- SiOCH model surface of methylated a-SiO$_{2}$ (2.8 Si-CH$_{3}$/nm², 1.4 OH/nm²), reaction [C4H10O3Si]H* + Ru(EtCp)2 → [C4H10O3Si]Ru(EtCp)* + EtCpH (Ru(EtCp)2 = bis(ethylcyclopentadienyl)ruthenium) at a full inhibitor layer of butyltrihydroxysilane (bound by Si(nBu)(OH)3 → SiC4H11O3* + H*; 2.8 per nm²), less one molecule per cell,, A = 1.45 nm² per cell: r2SCAN+rVV10 (remark: not checked against measurements; one patch of a glass that a learned potential made; the separated products may be too high; the slab may have a lower form) overall reaction energy, separated reactants to separated products 1.68 eV
- ferroelectric o-phase (Pca21) Hf$_{0.5}$Zr$_{0.5}$O$_{2}$ (001) layer between two grounded Mo (110) contacts, 8 cation planes thick, ordered alloy, bcc Mo strained to fit the film, single domain, polarization counted from cubic fluorite, with Si in place of all the outermost cations at its top interface, polarized toward the top interface: HSE06 band edges on the r2SCAN+rVV10 line-up (remark: this method missed its lab check; an interface reacted) electron SBH at the interface on the tail side of the polarization vector 1.95 eV, n-type Schottky barrier with polarisation pointing towards the interface 1.28 eV, hole Schottky barrier height with polarization pointing away from the interface 3.80 eV, hole Schottky barrier height with polarization pointing toward the interface 4.47 eV
- the aqueous cleavage of the P-O bond of PO(OH)2-OPO(OH)2 (a cluster model of phosphosilicate glass) by HF with H3O⁺, 3 further explicit waters, etchant at 1 mol/L, its parts already together, associative path: ωB97M-V/SMD//B3LYP-D4 (remark: this method missed its lab check) ΔG(separated reactants → reactant complex) at 25 °C -15.4 kJ mol⁻¹, ΔG(separated reactants → TS1) for P-F formation with 3 H transfers at 25 °C 61.8 kJ mol⁻¹, G(first intermediate, adduct) − G(separated reactants) at 25 °C 48.8 kJ mol⁻¹, second-intermediate free energy referenced to the free reactants (adduct, 25 °C) 18.8 kJ mol⁻¹, Gibbs free energy of TS3 (P-O bond cleavage and H transfer) relative to the separated reactants at 25 °C 28.3 kJ mol⁻¹, ΔG$_{PC}$ relative to isolated reactants (T = 25 °C) -32.2 kJ mol⁻¹
- the gas-phase dissociative ionization e⁻ + TeCl3 → TeCl2⁺ + Cl + 2 e⁻: PBE0-D3(BJ)//ωB97X-D3(BJ) (remark: not checked against measurements) 0 K thermochemical threshold energy 10.48 eV
- HfZrO4 (P-1), Au on Zr's site, an ordered alloy: DD-RSH-CAM ZPL position for hole capture by a center of charge -2 3.80 eV, E$_{rel}$ (h⁺ capture at q = -2) 1.40 eV, average phonon energy ⟨ħω⟩ for hole trapping at a defect of charge -2 65 meV, lower-bound estimate of the Huang–Rhys parameter S for hole trapping in charge state -2 21.5, ΔE$_{b}$ (classical, nonradiative hole capture, q = -2) 1.03 eV, photoluminescence peak energy for radiative recombination of a valence-band hole with the defect in charge state -2 2.40 eV
- gas-phase reaction Cd(OEt)2 → Cd(OEt) + OEt: PBE0-D3(BJ) (remark: not checked against measurements) BDE_298 258.0 kJ mol⁻¹, molar reaction entropy Δ_rS_m at 298 K and 1 bar 190 J/(mol K)
- monoclinic hafnium(IV) oxide (P2$_{1}$/c, no. 14), defect pair of a vacant O site and Nb substituting for Hf, O site with 3 Hf ligands, mean bond length 2.08 Å, net spin moment 1 μB when the charge is +2 and 0 μB when it is +1: HISS (remark: a lower electronic state was found; the host also self-traps holes; such barriers missed their lab check, and real ones can be far lower) ΔE$_{b}$ for hole capture, q = +1 (classical, from potential energy curves along the configuration coordinate) 2.41 eV, Marcus barrier for hole capture in charge state +1 1.88 eV
- bare ruthenium(0001), reaction Mo(MeCp)(CO)2(NO) → Mo(MeCp)(CO)(NO)* + CO* (Mo(MeCp)(CO)2(NO) = dicarbonyl(methylcyclopentadienyl)(nitrosyl)molybdenum), A = 1.01 nm² per cell: optB88-vdW//r2SCAN+rVV10 (remark: r2SCAN+rVV10 missed its lab check on barriers; a structure isn't fully relaxed) activation barrier relative to the adsorbed state 0.46 eV, E$_{TS}$ − E(separated reactants) -3.62 eV
- surface step MoO$_{2}$Cl$_{2}$* + Si* → MoO$_{2}$Cl* + SiCl* on an Mo(110) slab carrying 10.7 preadsorbed Si atoms per nm², in-plane cell area 1.12 nm²: rev-vdW-DF2 (remark: the surface itself rearranges) molybdenum-chlorine distance in the activated complex (bond being broken) 2.61 Å, Cl-Si separation at the saddle point for the nascent bond 2.55 Å, modulus of the imaginary harmonic frequency of the transition structure on a rigid slab 98 cm⁻¹, transition-state net Bader charge of the adsorbate -1.14 e, ΔZPE‡ (forward) -0.02 eV
- amorphous InGaZnO4, O atom (bonded to 2 In and 2 Zn; 3.29 Å from the defect) at interstitial H (charge +1; as a hydroxyl; nearest metals Zn at 2.3 Å, Zn at 2.6 Å, Zn at 2.6 Å, Zn at 2.7 Å and Ga at 2.8 Å): r²SCAN (remark: not checked against measurements; a learned potential made the glass; without the cell's charged background, about 0.2 eV higher per unit of positive charge; with the core hole its sign may differ) O 1s binding energy shift without final-state effects, relative to the O average in the defect-free film -0.54 eV, initial-state O 1s core-level binding energy shift relative to the same atom in the defect-free structure -0.16 eV
- (0001) surface of β-Si$_{3}$N$_{4}$ bearing 6.0 Si-H bonds and 6.0 NH groups per square nanometer, reaction RuO4 → RuO4(H)* (in which the surface's Si-H bond parts, with what it took from the surface in brackets), A = 1.50 nm² per cell: HSE06-D3(BJ)//r2SCAN+rVV10 (remark: r2SCAN+rVV10 missed its lab check on barriers; the path was followed in a higher electronic state) E$_{TS}$ − E(separated reactants) -0.18 eV
- diamond cubic Si (Fd-3m), interstitial Nb, charge +1, spin 1, about C3v symmetry, nucleus: Si with 4 Si at 2.35 to 2.36 Å, 5.95 Å from the atom with the most spin, mean of 6 alike: HSE06 (remark: sensitive to the k-mesh; the isotropic part lacks core polarization) weakest principal silicon-29 hyperfine coupling -2.92 MHz, intermediate-magnitude principal value of the ²⁹Si hyperfine tensor -2.98 MHz, ²⁹Si principal hyperfine coupling constant of largest magnitude -4.36 MHz
- amorphous In-Ga-Zn-O (In:Ga:Zn = 2:1:1), In atom (neighbours O at 2.08, 2.14, 2.19, 2.19, 2.22 and 2.38 Å; nearest metal Zn at 3.18 Å), pristine, quenched model 1: HSE06 ΔSCF on r2SCAN geometries (remark: not checked against measurements; a learned potential made the glass) In 3d XPS binding energy shift vs. the mean over In atoms in the defect-free film -0.27 eV
- O-O dimer formed by self-trapped holes (peroxide, defect charge +2) in an amorphous oxide with cation ratio In:Ga:Zn = 1:3:6: DD-PBE0 (remark: a learned potential made the glass; not checked against measurements, and a related check on crystals missed) standard deviation of the (+2/0) charge transition level across sites at the top of the valence band 0.24 eV, inter-site SD of the +2/0 charge transition level (CTL) with respect to E$_{VBM}$, for sites at the top of the VB 0.28 eV
- clean (110) surface of copper, surface Cu atom (bonded to 11 Cu; 1.1 Å below the surface's top heavy atom; one of 12 alike): RPBE ΔSCF on r2SCAN+rVV10 geometries Cu 2p3/2 core-level binding energy relative to E$_{F}$ (calibrated against one experimental peak) 932.72 eV, Cu 2p3/2 binding energy shift relative to the substrate peak -0.09 eV
- Zr–N bond-breaking step in wet etching of surface-oxidized zirconium nitride by aqueous HF with H$_{3}$O⁺ (Zr(OH)$_{3}$-NHZr(OH)$_{3}$ cluster), 3 more waters included explicitly, 1 mol dm⁻³ etchant with its components already associated, metal first takes up the new ligand: LC-ωPBE-D3(BJ)/SMD//B3LYP-D4 (remark: this method missed its lab check; no saddle was found, so a constrained structure stands in for it; includes the metal's uptake of water; the metal may hold too few waters; forms with a further bridge, which can be much lower, were left out) ΔG‡(TS2) with respect to the separated reactants for Zr–N bond scission at 25 °C -164.8 kJ mol⁻¹
- TaC (Fm-3m), neutral C vacancy, rich limits set by the pure elements or spontaneous vacancies, ignoring other compounds: PBEsol on r2SCAN geometries (remark: not checked against measurements) formation energy in the Ta-rich limit 0.00 eV, formation energy in the C-rich limit 0.43 eV
- rutile-structured TiO$_{2}$ with Ti-site Ge substitution (7 in 8 f.u.), one quasi-random cell, stress-free, space group Immm: r2SCAN+rVV10 (remark: not checked against measurements) O-projected weight of the valence band edge 1, Ti-projected weight of the conduction band edge 0.80, Ge-projected weight of the conduction band edge 0.13, O-projected weight of the conduction band edge 0.07
- the gas-phase ion-pair formation e⁻ + OsF → Os⁺ + F⁻ + e⁻: r2SCAN-D4//ωB97X-D3(BJ) (remark: not checked against measurements; includes a large, rough spin-orbit shift) 0 K thermochemical threshold energy 9.76 eV
- clean cubic TaN(100) in a distorted geometry, Cl atom (bonded to Ta of the surface) of reacted HCl (split into Cl (on Ta) and H (on Ta)), coverage 0.65 × 10¹⁴ cm⁻²: r2SCAN ΔSCF on r2SCAN+rVV10 geometries (remark: not checked against measurements; the thin slab distorts; the surface is metastable, as it has a lower form; the slab is probably too thin, so it may be 0.4 eV off; other products may be lower) ΔBE(Cl 2p3/2) vs. Cl bonded to H in HCl(g) (adsorbate-free surface work function Φ added) -5.68 eV, initial-state contribution to the Cl 2p3/2 core-level shift relative to Cl bonded to H in gas-phase HCl, with the work function of the adsorbate-free surface added -2.07 eV, final-state effect on the Cl 2p3/2 core-electron binding energy shift from Cl bonded to H in gaseous HCl, with energy scales aligned by adding the adsorbate-free surface's work function -3.61 eV
- Al(110) + 13.3 F/nm² (adsorbed on the bare surface), surface area of 0.90 nm² per cell: RPBE//r2SCAN+rVV10 (remark: a rebuilt layer, which a real surface needn't reach; r2SCAN+rVV10 missed its lab check on level shifts) work function 4.80 eV, Δφ vs. the unmodified surface 0.77 eV
- native copper oxide modeled as Cu$_{2}$O(100) with 5.6 bridging OH nm⁻², reaction O-[C6H11]* + Hf(NMe2)4 → O-Hf(NMe2)3* + [C6H11]NMe2 (Hf(NMe2)4 = tetrakis(dimethylamido)hafnium) at a full inhibitor layer of 3-hexyne (bound by hexyne + H* → C6H11*; 2.8 per nm²), cell footprint 1.43 nm², gas pressure set to 10 Pa: transition-state theory on optB88-vdW//r2SCAN+rVV10 (remark: not checked against measurements; a higher saddle may lie on the way; from a constrained structure, not a true saddle; with estimated vibrations) lg(r$_{net}$ / s⁻¹) per site, competing pathways excluded, T = 150 °C -38.7, lg(r$_{net}$ / s⁻¹) per site, competing pathways excluded, T = 250 °C -32.3, lg(r$_{net}$ / s⁻¹) per site, competing pathways excluded, T = 350 °C -28.0
- BiPd$_{2}$O$_{4}$ (P$\bar{1}$, no. 2), crystal structure from r²SCAN, cell edges a, b, c in order of increasing length: r2SCAN+SOC + Boltzmann transport with a constant relaxation time (remark: the same calculation in r2SCAN missed its lab check on Hall coefficients for a constant mean free path; it has a gap, or nearly one, in some functional, so may be no metal; a component's sign depends on the scattering that is assumed; so anisotropic that a polycrystal's value can lie far from the mean) orientationally averaged weak-field ordinary Hall coefficient at 295 K -27.1 ×10⁻¹⁰ m³/C
- Sb_3/Gr, no reaction with the surface: rev-vdW-DF2 (remark: the same calculation in r2SCAN+rVV10 missed its lab check) energy of the heaped or upright form less the flat-lying form 0.13 eV
- one N atom replacing one O atom in amorphous In-Ga oxide (In:Ga atomic ratio 1:2), on the site of a host O formerly bound to Ga (1.88 Å), Ga (1.94 Å), Ga (2.03 Å) and Ga (2.07 Å): r²SCAN (remark: a learned potential made the glass; not checked against measurements, and a related check on crystals missed; the RPA puts such levels lower in energy; one site in one model) E$_{CBM}$ - E(+/-) 0.87 eV
- HfAl$_{2}$O$_{5}$ glass, one He atom, diffusion bottleneck of a single cell, in an Al2Hf2O4 ring, centered 1.59 Å from the closest atom of the guest-free glass, closest contact d(He–O) = 1.99 Å: r2SCAN+rVV10 (remark: a learned potential made the glass) diffusion jump length λ 4.9 Å, Δr$_{max}$ of the glass atoms (initial to final state of the jump) 0.1 Å, single-jump E$_{a}$ from the less stable side (coarser settings) 1.07 eV, activation energy for that single hop out of the deeper well (coarser computational settings) 1.40 eV
- amorphous In-Ga oxide (In:Ga = 3:1), O atom (bonded to 2 In and 1 Ga; to 3 In and 1 Ga without the defect; 2.78 Å from the defect) at interstitial H (charge -1; as H on metal; nearest metals In at 1.8 Å, In at 2.0 Å, Ga at 3.3 Å, Ga at 3.4 Å and Ga at 3.5 Å): HSE06 on r2SCAN geometries (remark: such values missed their lab check; a learned potential made the glass; usually not the lowest form at this charge; includes a lasting rearrangement of the glass) NQCC C_Q for ¹⁷O -4.15 MHz
- (0001) facet of LaF$_{3}$, ligand transfer F* + BCl3 → Cl* + BFCl2, which hands Cl to a top La atom (originally bonded to 9 F), surface area of 1.33 nm² per cell: ωB97M-V//r2SCAN+rVV10 (remark: not checked against measurements) E$_{ads}$ before reaction (negative = bound) -1.40 eV, overall reaction energy, separated reactants to separated products -0.83 eV, reaction energy with products still adsorbed, relative to the separated reactants -1.32 eV, desorption energy of the volatile product 0.49 eV
- gas-phase dissociative ionization e⁻ + SiEt(NMe2)2 → SiEt(NMe2)⁺ + NMe2 + 2 e⁻: ωB97M-V//ωB97X-D3(BJ) (remark: not checked against measurements) 0 K thermochemical threshold energy 9.63 eV
- clean Ge(001)-2×1 terminated by a monolayer of Si, reaction SiH2Cl2(g) → SiH2Cl* + Cl* (dissociative adsorption; the two halves go to the two atoms of one dimer) at whichever two nearby dimer atoms give the lowest path (bare Si and bare Si), A = 2.56 nm² per surface cell: HSE06-D3(BJ)//r2SCAN+rVV10 (remark: not checked against measurements) E$_{ads}$ before reaction (negative = bound) -0.55 eV, reaction energy with the separated reactants as the zero of energy, to the product -2.45 eV, energy of the product at the best site found, relative to the separated reactants -2.54 eV